Relaxed structures from a DFT study of these cases:
- a 2-atom Zn cluster on α-cristobalite SiO2(101) with 4.9 single silanols per nm²
- a single Zn adatom on α-cristobalite SiO2(101) with 4.9 single silanols per nm²
- a 3-atom Zn cluster on α-cristobalite SiO2(101) with 4.9 single silanols per nm²
- a 4-atom Zn cluster on α-cristobalite SiO2(101) with 4.9 single silanols per nm²
- a 5-atom Zn cluster on α-cristobalite SiO2(101) with 4.9 single silanols per nm²
- a 6-atom Zn cluster on α-cristobalite SiO2(101) with 4.9 single silanols per nm²

They can include metastable forms and reference structures, such as a clean host or a free molecule. Learned potentials proposed many of the starting structures, and made any amorphous part.

A slab (H16O64Si32Zn5), relaxed in r2SCAN+rVV10 with the first 40 atoms held:
117
Lattice="12.8567 0 0 -2.0524 12.6918 0 0 0 26.8" pbc="T T F"
H 7.08 2.814 2
H 3.353 5.987 2
H -0.375 9.16 2
H 8.755 12.333 2
H 1.73 0.184 2.474
H 10.859 3.357 2.474
H 7.132 6.53 2.474
H 3.405 9.703 2.474
O 5.86 1.102 3.332
O 2.133 4.275 3.332
O 11.262 7.448 3.332
O 7.535 10.621 3.332
Si 6.589 2.542 3.355
Si 2.862 5.715 3.355
Si -0.866 8.888 3.355
Si 8.264 12.061 3.355
Si 2.254 0.294 3.843
O 9.267 0.518 3.774
Si 11.383 3.467 3.843
O 5.539 3.691 3.774
Si 7.656 6.64 3.843
O 1.812 6.864 3.774
Si 3.929 9.813 3.843
O 10.941 10.037 3.774
O 0 2.816 3.898
O 9.129 5.989 3.898
O 5.402 9.162 3.898
O 1.675 12.335 3.898
Si 5.232 0.017 4.345
O 2.383 1.84 4.29
Si 1.505 3.19 4.345
O 11.512 5.013 4.29
Si 10.634 6.363 4.345
O 7.785 8.186 4.29
Si 6.907 9.536 4.345
O 4.058 11.359 4.29
O 7.806 2.578 4.414
O 4.078 5.75 4.414
O 0.351 8.923 4.414
O 9.48 12.096 4.414
Si 1.651 8.063 4.85
Si 10.782 11.239 4.85
Si 9.106 1.718 4.854
O 10.406 2.675 4.863
Si 5.377 4.892 4.853
O 6.68 5.848 4.864
O 2.951 9.022 4.864
O -0.775 12.196 4.863
O 5.234 0.671 5.822
O 1.52 3.843 5.818
O 10.627 7.003 5.828
O 6.924 10.188 5.817
O 8.931 1.125 6.347
O 5.185 4.315 6.349
O 1.467 7.467 6.34
O 10.615 10.658 6.349
O 5.451 8.55 7.244
Si 4.571 0.459 7.274
O 0.041 2.222 7.255
Si 0.841 3.629 7.259
O 9.184 5.394 7.315
Si 9.971 6.806 7.288
Si 6.241 9.963 7.255
O 1.725 11.738 7.263
O 3.568 1.674 7.624
O -0.162 4.852 7.583
O 8.979 8.034 7.624
O 5.231 11.181 7.575
Si 9.399 1.363 7.882
Si 5.672 4.545 7.879
Si 1.95 7.708 7.867
Si 11.085 10.909 7.878
O 7.13 3.912 8.125
O 3.416 7.096 8.138
O 10.869 0.758 8.161
O 9.516 2.936 8.211
O 5.805 6.117 8.222
O 2.071 9.284 8.185
O -0.311 10.288 8.175
O -1.646 12.481 8.213
O 5.743 0.475 8.389
Si 12.415 1.154 8.382
O 2.003 3.657 8.382
Si 8.671 4.299 8.404
O 11.156 6.84 8.394
Si 4.963 7.484 8.371
O 7.398 9.992 8.382
Si 1.247 10.656 8.376
Si -0.387 5.964 8.741
Si 5.009 12.296 8.732
O 8.34 0.588 8.833
Si 3.33 2.812 8.757
O 4.607 3.797 8.843
O 0.889 6.959 8.837
Si 8.736 9.168 8.761
O 10.011 10.166 8.834
O 5.193 8.147 9.84
O -0.191 1.791 9.859
O 8.842 4.879 9.905
O 1.524 11.258 9.863
H 2.454 11.3 10.133
O 4.643 11.562 10.141
H 0.725 1.775 10.173
O 2.934 2.157 10.191
H 9.74 4.987 10.239
O -0.729 5.252 10.162
H 6.078 8.054 10.217
O 8.381 8.518 10.203
H 5.076 10.726 10.341
H -0.3 4.416 10.37
H 3.516 1.524 10.625
H 9.093 8.23 10.79
Zn -0.844 8.756 11.188
Zn -1.426 11.216 11.819
Zn 0.962 12.347 12.659
Zn 10.255 9.194 13.045
Zn -0.115 9.795 13.462

A slab (H16O64Si32Zn5), relaxed in r2SCAN+rVV10 with the first 40 atoms held:
117
Lattice="12.8567 0 0 -2.0524 12.6918 0 0 0 26.8" pbc="T T F"
H 7.08 2.814 2
H 3.353 5.987 2
H -0.375 9.16 2
H 8.755 12.333 2
H 1.73 0.184 2.474
H 10.859 3.357 2.474
H 7.132 6.53 2.474
H 3.405 9.703 2.474
O 5.86 1.102 3.332
O 2.133 4.275 3.332
O 11.262 7.448 3.332
O 7.535 10.621 3.332
Si 6.589 2.542 3.355
Si 2.862 5.715 3.355
Si -0.866 8.888 3.355
Si 8.264 12.061 3.355
Si 2.254 0.294 3.843
O 9.267 0.518 3.774
Si 11.383 3.467 3.843
O 5.539 3.691 3.774
Si 7.656 6.64 3.843
O 1.812 6.864 3.774
Si 3.929 9.813 3.843
O 10.941 10.037 3.774
O 0 2.816 3.898
O 9.129 5.989 3.898
O 5.402 9.162 3.898
O 1.675 12.335 3.898
Si 5.232 0.017 4.345
O 2.383 1.84 4.29
Si 1.505 3.19 4.345
O 11.512 5.013 4.29
Si 10.634 6.363 4.345
O 7.785 8.186 4.29
Si 6.907 9.536 4.345
O 4.058 11.359 4.29
O 7.806 2.578 4.414
O 4.078 5.75 4.414
O 0.351 8.923 4.414
O 9.48 12.096 4.414
Si 9.101 1.717 4.851
O 10.408 2.668 4.866
Si 5.38 4.893 4.851
O 6.679 5.851 4.863
Si 1.65 8.062 4.852
O 2.95 9.023 4.865
Si 10.782 11.241 4.852
O -0.772 12.195 4.864
O 5.234 0.666 5.822
O 1.542 3.819 5.829
O 10.634 7 5.83
O 6.934 10.186 5.819
O 8.866 1.123 6.333
O 5.205 4.315 6.347
O 1.464 7.467 6.344
O 10.619 10.687 6.362
O 5.45 8.53 7.213
Si 4.593 0.455 7.282
O 0.052 2.2 7.254
Si 0.875 3.596 7.278
O 9.232 5.341 7.299
Si 9.998 6.766 7.295
Si 6.251 9.937 7.253
O 1.761 11.721 7.291
O 3.575 1.654 7.629
O -0.129 4.821 7.59
O 8.988 7.978 7.648
O 5.236 11.147 7.586
Si 9.388 1.318 7.854
Si 5.701 4.549 7.872
Si 1.952 7.672 7.874
Si 11.071 10.913 7.9
O 10.86 0.675 8.007
O 7.156 3.908 8.124
O 3.428 7.075 8.118
O 9.529 2.88 8.221
O 5.835 6.12 8.22
O 2.068 9.252 8.206
O -0.315 10.295 8.18
O -1.665 12.476 8.294
O 5.776 0.474 8.379
Si 12.367 1.143 8.355
O 2.029 3.603 8.412
Si 8.707 4.262 8.399
O 11.184 6.801 8.396
Si 4.972 7.475 8.353
O 7.4 9.94 8.388
Si 1.248 10.622 8.355
Si 5.016 12.267 8.737
O 8.366 0.534 8.84
Si 3.381 2.786 8.774
O 4.624 3.82 8.829
Si -0.366 5.92 8.759
O 0.91 6.916 8.85
Si 8.742 9.124 8.771
O 10.006 10.134 8.829
O 12.497 1.911 9.782
O 5.184 8.158 9.818
O 8.897 4.854 9.894
O 1.497 11.217 9.879
H 2.42 11.4 10.131
O 4.609 11.536 10.138
O 3.236 1.994 10.18
H 9.802 4.942 10.221
O -0.704 5.166 10.158
H 6.065 8.065 10.205
O 8.401 8.5 10.229
H -0.381 4.262 10.265
H 5.003 10.677 10.328
H -0.183 1.394 10.582
H 9.123 8.131 10.756
H 3.298 2.475 11.007
Zn -0.058 11.55 11.365
Zn -1.369 9.017 11.79
Zn 10.3 11.548 11.931
Zn 0.974 0.827 12.932
Zn -0.952 11.038 13.724

A slab (H16O64Si32Zn5), relaxed in r2SCAN+rVV10 with the first 40 atoms held:
117
Lattice="12.8567 0 0 -2.0524 12.6918 0 0 0 26.8" pbc="T T F"
H 7.08 2.814 2
H 3.353 5.987 2
H -0.375 9.16 2
H 8.755 12.333 2
H 1.73 0.184 2.474
H 10.859 3.357 2.474
H 7.132 6.53 2.474
H 3.405 9.703 2.474
O 5.86 1.102 3.332
O 2.133 4.275 3.332
O 11.262 7.448 3.332
O 7.535 10.621 3.332
Si 6.589 2.542 3.355
Si 2.862 5.715 3.355
Si -0.866 8.888 3.355
Si 8.264 12.061 3.355
Si 2.254 0.294 3.843
O 9.267 0.518 3.774
Si 11.383 3.467 3.843
O 5.539 3.691 3.774
Si 7.656 6.64 3.843
O 1.812 6.864 3.774
Si 3.929 9.813 3.843
O 10.941 10.037 3.774
O 0 2.816 3.898
O 9.129 5.989 3.898
O 5.402 9.162 3.898
O 1.675 12.335 3.898
Si 5.232 0.017 4.345
O 2.383 1.84 4.29
Si 1.505 3.19 4.345
O 11.512 5.013 4.29
Si 10.634 6.363 4.345
O 7.785 8.186 4.29
Si 6.907 9.536 4.345
O 4.058 11.359 4.29
O 7.806 2.578 4.414
O 4.078 5.75 4.414
O 0.351 8.923 4.414
O 9.48 12.096 4.414
Si 9.108 1.723 4.85
Si 5.373 4.89 4.85
Si 1.653 8.066 4.849
O 10.41 2.676 4.864
O 6.679 5.843 4.864
O 2.952 9.024 4.862
Si 10.78 11.236 4.852
O -0.778 12.196 4.864
O 5.258 0.666 5.819
O 1.509 3.836 5.823
O 10.667 6.987 5.832
O 6.91 10.174 5.829
O 5.141 4.296 6.332
O 1.482 7.487 6.345
O 10.596 10.644 6.345
O 8.938 1.162 6.356
O 1.728 11.702 7.218
Si 4.577 0.417 7.254
O 0.079 2.203 7.29
Si 0.862 3.626 7.281
O 9.171 5.372 7.262
Si 10.002 6.761 7.282
O 5.517 8.51 7.299
Si 6.277 9.939 7.294
O 3.56 1.625 7.591
O -0.149 4.83 7.631
O 9.011 7.994 7.599
O 5.261 11.145 7.651
Si 9.396 1.387 7.891
Si 5.663 4.488 7.852
Si 1.984 7.721 7.867
Si 11.087 10.854 7.874
O 7.13 3.836 8.012
O 3.439 7.08 8.12
O -0.297 10.25 8.121
O 10.866 0.768 8.167
O 5.811 6.049 8.221
O 2.111 9.291 8.217
O -1.655 12.433 8.208
O 9.52 2.948 8.287
O 5.727 0.418 8.389
Si 12.424 1.105 8.358
O 2.041 3.639 8.386
Si 8.638 4.304 8.356
O 11.154 6.755 8.417
Si 4.99 7.431 8.397
O 7.461 9.976 8.395
Si 1.248 10.645 8.355
Si 3.343 2.749 8.737
O 8.335 0.611 8.828
O 4.635 3.714 8.839
Si -0.34 5.965 8.778
O 0.916 6.983 8.828
Si 8.771 9.101 8.76
O 10.046 10.097 8.849
Si 5.018 12.295 8.768
O 8.777 5.054 9.79
O 1.469 11.322 9.82
O -0.197 1.706 9.879
O 5.184 8.023 9.891
H 0.728 1.849 10.145
O 2.939 2.029 10.145
O -0.512 5.256 10.226
H 6.089 8.1 10.219
O 8.421 8.363 10.165
H 2.354 11.234 10.198
O 4.677 11.672 10.227
H 3.349 1.181 10.349
H 8.813 7.496 10.325
H 8.942 4.529 10.586
H 5.395 11.286 10.744
H 0.139 5.45 10.902
Zn 11.047 2.072 11.393
Zn 7.829 12.187 11.744
Zn 8.55 1.963 12.003
Zn 9.963 3.991 13.043
Zn 10.227 1.481 13.756

A slab (H16O64Si32Zn5), relaxed in r2SCAN+rVV10 with the first 40 atoms held:
117
Lattice="12.8567 0 0 -2.0524 12.6918 0 0 0 26.8" pbc="T T F"
H 7.08 2.814 2
H 3.353 5.987 2
H -0.375 9.16 2
H 8.755 12.333 2
H 1.73 0.184 2.474
H 10.859 3.357 2.474
H 7.132 6.53 2.474
H 3.405 9.703 2.474
O 5.86 1.102 3.332
O 2.133 4.275 3.332
O 11.262 7.448 3.332
O 7.535 10.621 3.332
Si 6.589 2.542 3.355
Si 2.862 5.715 3.355
Si -0.866 8.888 3.355
Si 8.264 12.061 3.355
Si 2.254 0.294 3.843
O 9.267 0.518 3.774
Si 11.383 3.467 3.843
O 5.539 3.691 3.774
Si 7.656 6.64 3.843
O 1.812 6.864 3.774
Si 3.929 9.813 3.843
O 10.941 10.037 3.774
O 0 2.816 3.898
O 9.129 5.989 3.898
O 5.402 9.162 3.898
O 1.675 12.335 3.898
Si 5.232 0.017 4.345
O 2.383 1.84 4.29
Si 1.505 3.19 4.345
O 11.512 5.013 4.29
Si 10.634 6.363 4.345
O 7.785 8.186 4.29
Si 6.907 9.536 4.345
O 4.058 11.359 4.29
O 7.806 2.578 4.414
O 4.078 5.75 4.414
O 0.351 8.923 4.414
O 9.48 12.096 4.414
Si 10.781 11.241 4.85
Si 9.105 1.719 4.852
O 10.407 2.675 4.863
Si 5.376 4.891 4.851
O 6.679 5.847 4.864
Si 1.652 8.065 4.851
O 2.953 9.022 4.864
O -0.773 12.195 4.863
O 5.246 0.66 5.825
O 1.546 3.842 5.816
O 10.627 6.993 5.835
O 6.92 10.168 5.829
O 8.922 1.132 6.345
O 5.172 4.305 6.342
O 1.464 7.485 6.347
O 10.601 10.676 6.352
O 0.062 2.189 7.21
Si 0.854 3.6 7.244
Si 4.586 0.424 7.273
O 9.176 5.379 7.313
Si 9.979 6.783 7.299
O 5.46 8.527 7.274
Si 6.254 9.939 7.276
O 1.76 11.691 7.26
O 3.561 1.625 7.614
O -0.165 4.811 7.553
O 5.245 11.157 7.606
O 9.001 8.017 7.657
Si 9.403 1.362 7.876
Si 5.663 4.511 7.871
Si 1.943 7.69 7.879
Si 11.085 10.914 7.878
O 10.875 0.75 8.126
O 7.124 3.874 8.097
O 3.411 7.074 8.134
O -0.312 10.28 8.14
O 9.524 2.93 8.225
O 5.796 6.079 8.232
O -1.636 12.481 8.242
O 2.057 9.255 8.259
O 5.75 0.453 8.396
Si 12.417 1.152 8.357
O 2.002 3.618 8.385
Si 8.655 4.283 8.397
O 11.163 6.782 8.407
Si 4.961 7.45 8.383
O 7.41 9.958 8.405
Si 1.241 10.64 8.385
Si 3.327 2.762 8.748
Si -0.38 5.902 8.733
Si 5.024 12.288 8.748
O 8.354 0.583 8.832
O 4.602 3.751 8.831
O 0.897 6.896 8.827
Si 8.761 9.156 8.791
O 10.023 10.169 8.841
O -0.215 1.859 9.81
O 8.781 4.87 9.9
O 5.167 8.078 9.871
O 1.46 11.297 9.86
O -0.66 5.131 10.138
H 0.679 1.791 10.173
O 2.957 2.07 10.175
H -0.422 4.196 10.194
O 8.442 8.527 10.248
H 2.355 11.235 10.22
O 4.667 11.59 10.176
H 9.663 5.022 10.257
H 6.048 7.984 10.257
H 3.439 1.281 10.439
H 5.186 10.828 10.451
H 9.176 8.261 10.821
Zn -0.828 9.301 11.322
Zn 2.736 5.979 11.381
Zn 0.698 7.402 12.158
Zn 11.046 7.316 12.618
Zn -0.438 9.079 13.837

A slab (H16O64Si32Zn5), relaxed in r2SCAN+rVV10 with the first 40 atoms held:
117
Lattice="12.8567 0 0 -2.0524 12.6918 0 0 0 26.8" pbc="T T F"
H 7.08 2.814 2
H 3.353 5.987 2
H -0.375 9.16 2
H 8.755 12.333 2
H 1.73 0.184 2.474
H 10.859 3.357 2.474
H 7.132 6.53 2.474
H 3.405 9.703 2.474
O 5.86 1.102 3.332
O 2.133 4.275 3.332
O 11.262 7.448 3.332
O 7.535 10.621 3.332
Si 6.589 2.542 3.355
Si 2.862 5.715 3.355
Si -0.866 8.888 3.355
Si 8.264 12.061 3.355
Si 2.254 0.294 3.843
O 9.267 0.518 3.774
Si 11.383 3.467 3.843
O 5.539 3.691 3.774
Si 7.656 6.64 3.843
O 1.812 6.864 3.774
Si 3.929 9.813 3.843
O 10.941 10.037 3.774
O 0 2.816 3.898
O 9.129 5.989 3.898
O 5.402 9.162 3.898
O 1.675 12.335 3.898
Si 5.232 0.017 4.345
O 2.383 1.84 4.29
Si 1.505 3.19 4.345
O 11.512 5.013 4.29
Si 10.634 6.363 4.345
O 7.785 8.186 4.29
Si 6.907 9.536 4.345
O 4.058 11.359 4.29
O 7.806 2.578 4.414
O 4.078 5.75 4.414
O 0.351 8.923 4.414
O 9.48 12.096 4.414
Si 5.374 4.891 4.849
Si 1.654 8.067 4.849
Si 9.103 1.719 4.852
O 10.407 2.674 4.865
O 6.681 5.842 4.866
O 2.954 9.024 4.864
Si 10.78 11.24 4.855
O -0.773 12.194 4.863
O 5.268 0.663 5.82
O 1.538 3.828 5.824
O 10.636 6.974 5.842
O 6.935 10.176 5.823
O 8.897 1.146 6.349
O 5.134 4.309 6.335
O 1.482 7.499 6.352
O 10.598 10.683 6.361
O 0.093 2.149 7.234
O 5.547 8.461 7.242
O 1.778 11.665 7.216
Si 4.604 0.396 7.259
Si 0.881 3.563 7.268
O 9.212 5.332 7.32
Si 10.013 6.74 7.314
Si 6.288 9.901 7.271
O 3.572 1.587 7.601
O -0.143 4.766 7.607
O 5.24 11.081 7.618
O 9.02 7.957 7.681
Si 9.388 1.323 7.882
Si 5.655 4.472 7.857
Si 1.986 7.708 7.876
Si 11.09 10.888 7.893
O 7.12 3.813 8.001
O 10.868 0.718 8.077
O 3.455 7.092 8.115
O -0.293 10.271 8.114
O 9.492 2.879 8.308
O 5.809 6.027 8.265
O 2.089 9.268 8.276
O -1.65 12.45 8.294
O 5.765 0.407 8.385
Si 12.4 1.122 8.368
O 2.04 3.577 8.394
Si 8.633 4.246 8.369
O 11.205 6.741 8.408
Si 5.01 7.426 8.377
O 7.452 9.947 8.389
Si 1.252 10.645 8.366
Si -0.314 5.901 8.747
Si 5.021 12.222 8.749
O 8.358 0.511 8.83
Si 3.351 2.701 8.759
O 4.63 3.692 8.835
O 0.939 6.916 8.821
Si 8.777 9.112 8.796
O 10.052 10.105 8.851
O 12.527 1.843 9.824
O 8.773 4.957 9.822
O 5.237 8.101 9.841
O 1.47 11.354 9.82
H 0.543 1.847 10.24
O 3.022 1.97 10.171
H 12.153 4.281 10.249
O -0.42 5.203 10.216
H 6.135 8.047 10.198
O 8.397 8.489 10.244
H 2.362 11.283 10.187
O 4.656 11.528 10.176
H 3.317 1.059 10.283
H 5.082 10.691 10.389
H 8.559 4.47 10.62
H 9.048 7.955 10.725
Zn 2.674 5.787 11.388
Zn -0.584 8.58 11.362
Zn 10.717 6.554 12.317
Zn 1.174 3.909 12.706
Zn 0.459 6.474 12.662

A slab (H16O64Si32Zn5), relaxed in r2SCAN+rVV10 with the first 40 atoms held:
117
Lattice="12.8567 0 0 -2.0524 12.6918 0 0 0 26.8" pbc="T T F"
H 7.08 2.814 2
H 3.353 5.987 2
H -0.375 9.16 2
H 8.755 12.333 2
H 1.73 0.184 2.474
H 10.859 3.357 2.474
H 7.132 6.53 2.474
H 3.405 9.703 2.474
O 5.86 1.102 3.332
O 2.133 4.275 3.332
O 11.262 7.448 3.332
O 7.535 10.621 3.332
Si 6.589 2.542 3.355
Si 2.862 5.715 3.355
Si -0.866 8.888 3.355
Si 8.264 12.061 3.355
Si 2.254 0.294 3.843
O 9.267 0.518 3.774
Si 11.383 3.467 3.843
O 5.539 3.691 3.774
Si 7.656 6.64 3.843
O 1.812 6.864 3.774
Si 3.929 9.813 3.843
O 10.941 10.037 3.774
O 0 2.816 3.898
O 9.129 5.989 3.898
O 5.402 9.162 3.898
O 1.675 12.335 3.898
Si 5.232 0.017 4.345
O 2.383 1.84 4.29
Si 1.505 3.19 4.345
O 11.512 5.013 4.29
Si 10.634 6.363 4.345
O 7.785 8.186 4.29
Si 6.907 9.536 4.345
O 4.058 11.359 4.29
O 7.806 2.578 4.414
O 4.078 5.75 4.414
O 0.351 8.923 4.414
O 9.48 12.096 4.414
Si 5.374 4.891 4.846
Si 9.104 1.719 4.855
O 10.408 2.673 4.864
O 6.68 5.843 4.867
Si 1.654 8.067 4.85
O 2.954 9.024 4.863
Si 10.78 11.239 4.854
O -0.774 12.194 4.863
O 5.262 0.665 5.82
O 1.535 3.828 5.824
O 10.636 6.978 5.841
O 6.931 10.175 5.825
O 5.133 4.298 6.327
O 8.903 1.151 6.354
O 1.49 7.495 6.353
O 10.597 10.674 6.357
O 0.091 2.149 7.232
O 1.779 11.664 7.216
Si 4.6 0.396 7.26
Si 0.871 3.567 7.265
O 9.23 5.315 7.31
Si 10.013 6.733 7.312
O 5.533 8.475 7.255
Si 6.287 9.91 7.275
O 3.565 1.582 7.613
O -0.152 4.769 7.602
O 5.247 11.096 7.625
O 9.012 7.945 7.683
Si 5.658 4.471 7.843
Si 9.391 1.339 7.888
Si 1.986 7.705 7.881
Si 11.09 10.881 7.888
O 7.119 3.814 8.002
O 10.868 0.726 8.092
O 3.454 7.088 8.137
O -0.292 10.267 8.112
O 5.812 6.03 8.238
O 9.498 2.894 8.308
O 2.09 9.265 8.275
O -1.653 12.443 8.28
O 5.762 0.414 8.385
Si 12.404 1.119 8.368
O 2.033 3.583 8.39
Si 8.629 4.257 8.381
O 11.204 6.74 8.409
Si 5.011 7.425 8.379
O 7.453 9.941 8.391
Si 1.253 10.642 8.366
Si -0.316 5.9 8.749
O 8.357 0.528 8.834
Si 3.343 2.711 8.754
O 4.622 3.703 8.825
O 0.94 6.912 8.823
Si 8.777 9.103 8.796
O 10.054 10.095 8.846
Si 5.024 12.239 8.754
O 12.557 1.825 9.828
O 8.759 4.963 9.831
O 1.471 11.351 9.819
O 5.253 8.061 9.86
H 0.592 1.863 10.197
O 3.014 2.01 10.184
O -0.401 5.212 10.219
H 6.165 8.045 10.186
O 8.394 8.486 10.246
H 2.364 11.28 10.185
O 4.653 11.552 10.183
H 3.339 1.113 10.325
H 12.054 4.339 10.297
H 5.126 10.754 10.437
H 8.087 4.805 10.51
H 9.056 7.987 10.751
Zn -0.598 8.681 11.294
Zn 5.543 5.016 11.504
Zn 2.923 5.668 11.575
Zn 0.624 6.603 12.377
Zn 10.868 6.688 12.387

A slab (H16O64Si32Zn5), relaxed in r2SCAN+rVV10 with the first 40 atoms held:
117
Lattice="12.8567 0 0 -2.0524 12.6918 0 0 0 26.8" pbc="T T F"
H 7.08 2.814 2
H 3.353 5.987 2
H -0.375 9.16 2
H 8.755 12.333 2
H 1.73 0.184 2.474
H 10.859 3.357 2.474
H 7.132 6.53 2.474
H 3.405 9.703 2.474
O 5.86 1.102 3.332
O 2.133 4.275 3.332
O 11.262 7.448 3.332
O 7.535 10.621 3.332
Si 6.589 2.542 3.355
Si 2.862 5.715 3.355
Si -0.866 8.888 3.355
Si 8.264 12.061 3.355
Si 2.254 0.294 3.843
O 9.267 0.518 3.774
Si 11.383 3.467 3.843
O 5.539 3.691 3.774
Si 7.656 6.64 3.843
O 1.812 6.864 3.774
Si 3.929 9.813 3.843
O 10.941 10.037 3.774
O 0 2.816 3.898
O 9.129 5.989 3.898
O 5.402 9.162 3.898
O 1.675 12.335 3.898
Si 5.232 0.017 4.345
O 2.383 1.84 4.29
Si 1.505 3.19 4.345
O 11.512 5.013 4.29
Si 10.634 6.363 4.345
O 7.785 8.186 4.29
Si 6.907 9.536 4.345
O 4.058 11.359 4.29
O 7.806 2.578 4.414
O 4.078 5.75 4.414
O 0.351 8.923 4.414
O 9.48 12.096 4.414
Si 1.649 8.066 4.848
Si 10.777 11.238 4.85
Si 9.107 1.721 4.853
O 10.409 2.677 4.862
Si 5.378 4.892 4.853
O 6.679 5.848 4.863
O 2.953 9.019 4.866
O -0.773 12.189 4.866
O 5.255 0.634 5.835
O 1.538 3.833 5.823
O 10.673 7.009 5.821
O 6.909 10.164 5.833
O 1.436 7.49 6.342
O 10.553 10.664 6.343
O 8.936 1.157 6.356
O 5.19 4.315 6.351
O 0.146 2.115 7.229
O 9.209 5.333 7.206
Si 4.622 0.394 7.297
Si 0.885 3.555 7.266
Si 9.998 6.745 7.256
O 5.477 8.528 7.305
Si 6.271 9.942 7.298
O 1.783 11.667 7.301
O 3.6 1.603 7.626
O -0.169 4.729 7.612
O 8.981 7.946 7.599
O 5.273 11.158 7.653
Si 9.434 1.374 7.884
Si 5.68 4.522 7.882
Si 1.928 7.666 7.871
Si 11.07 10.838 7.865
O -0.318 10.189 8.027
O 10.906 0.756 8.115
O 7.155 3.912 8.111
O 3.4 7.04 8.073
O 9.554 2.941 8.261
O 5.791 6.088 8.259
O 2.04 9.218 8.303
O -1.646 12.391 8.279
O 5.784 0.423 8.416
Si 12.457 1.095 8.374
O 2.048 3.6 8.391
Si 8.697 4.304 8.356
O 11.157 6.74 8.388
Si 4.93 7.449 8.385
O 7.457 9.939 8.397
Si 1.206 10.602 8.373
Si -0.389 5.864 8.746
O 8.39 0.612 8.842
Si 3.368 2.738 8.76
O 4.64 3.733 8.839
O 0.894 6.85 8.815
Si 8.761 9.059 8.757
O 10.045 10.048 8.839
Si 5.079 12.294 8.803
O -0.174 1.791 9.83
O 8.9 5.022 9.808
O 1.394 11.322 9.821
O 5.004 8.06 9.889
H 0.724 1.734 10.185
O 3.011 2.04 10.187
H 9.785 4.952 10.191
O -0.716 5.164 10.179
O 8.468 8.332 10.18
H -0.359 4.283 10.335
H 8.694 7.398 10.257
H 5.872 8.275 10.251
O 4.961 11.655 10.281
H 3.48 1.23 10.415
H 4.209 11.085 10.459
H 1.061 10.842 10.597
Zn 2.932 6.035 11.284
Zn -1.121 9.079 11.311
Zn 1.138 7.855 11.849
Zn 0.492 10.065 13.065
Zn -0.762 7.947 13.572

A slab (H16O64Si32Zn5), relaxed in r2SCAN+rVV10 with the first 40 atoms held:
117
Lattice="12.8567 0 0 -2.0524 12.6918 0 0 0 26.8" pbc="T T F"
H 7.08 2.814 2
H 3.353 5.987 2
H -0.375 9.16 2
H 8.755 12.333 2
H 1.73 0.184 2.474
H 10.859 3.357 2.474
H 7.132 6.53 2.474
H 3.405 9.703 2.474
O 5.86 1.102 3.332
O 2.133 4.275 3.332
O 11.262 7.448 3.332
O 7.535 10.621 3.332
Si 6.589 2.542 3.355
Si 2.862 5.715 3.355
Si -0.866 8.888 3.355
Si 8.264 12.061 3.355
Si 2.254 0.294 3.843
O 9.267 0.518 3.774
Si 11.383 3.467 3.843
O 5.539 3.691 3.774
Si 7.656 6.64 3.843
O 1.812 6.864 3.774
Si 3.929 9.813 3.843
O 10.941 10.037 3.774
O 0 2.816 3.898
O 9.129 5.989 3.898
O 5.402 9.162 3.898
O 1.675 12.335 3.898
Si 5.232 0.017 4.345
O 2.383 1.84 4.29
Si 1.505 3.19 4.345
O 11.512 5.013 4.29
Si 10.634 6.363 4.345
O 7.785 8.186 4.29
Si 6.907 9.536 4.345
O 4.058 11.359 4.29
O 7.806 2.578 4.414
O 4.078 5.75 4.414
O 0.351 8.923 4.414
O 9.48 12.096 4.414
Si 9.101 1.717 4.85
O 10.407 2.669 4.865
Si 5.38 4.893 4.85
O 6.679 5.851 4.862
Si 1.651 8.062 4.852
O 2.949 9.023 4.864
Si 10.782 11.242 4.851
O -0.772 12.195 4.864
O 5.235 0.664 5.822
O 1.542 3.82 5.828
O 10.634 6.999 5.83
O 6.934 10.185 5.819
O 8.866 1.125 6.333
O 5.204 4.316 6.346
O 1.464 7.468 6.343
O 10.619 10.687 6.361
O 5.451 8.53 7.215
Si 4.594 0.454 7.282
O 0.054 2.201 7.255
Si 0.876 3.597 7.277
O 9.232 5.343 7.303
Si 9.999 6.768 7.296
Si 6.251 9.937 7.253
O 1.761 11.721 7.295
O 3.579 1.655 7.626
O -0.127 4.822 7.589
O 8.989 7.98 7.65
O 5.236 11.147 7.586
Si 9.388 1.319 7.853
Si 5.7 4.548 7.872
Si 1.952 7.675 7.874
Si 11.072 10.914 7.899
O 10.86 0.676 8.006
O 7.155 3.907 8.12
O 3.427 7.076 8.118
O 9.528 2.881 8.222
O 5.834 6.12 8.219
O 2.066 9.255 8.205
O -0.315 10.297 8.182
O -1.664 12.476 8.295
O 5.777 0.473 8.378
Si 12.367 1.143 8.353
O 2.031 3.605 8.41
Si 8.705 4.262 8.4
O 11.185 6.803 8.396
Si 4.971 7.474 8.354
O 7.401 9.939 8.388
Si 1.246 10.624 8.36
Si 5.019 12.267 8.737
O 8.368 0.535 8.84
Si 3.381 2.785 8.772
O 4.623 3.819 8.829
Si -0.365 5.921 8.758
O 0.91 6.919 8.848
Si 8.744 9.126 8.772
O 10.007 10.137 8.83
O 12.497 1.911 9.78
O 5.186 8.154 9.819
O 8.89 4.853 9.895
O 1.499 11.216 9.884
H 2.422 11.397 10.136
O 4.61 11.539 10.139
O 3.233 1.988 10.174
H 9.793 4.945 10.224
O -0.699 5.17 10.159
H 6.067 8.06 10.204
O 8.405 8.502 10.23
H -0.38 4.265 10.264
H 5.007 10.682 10.332
H -0.195 1.392 10.581
H 9.13 8.147 10.762
H 3.232 2.468 11.005
Zn -0.061 11.572 11.375
Zn -1.375 9.051 11.797
Zn 10.29 11.574 11.942
Zn 0.977 0.849 12.948
Zn -0.959 11.054 13.742
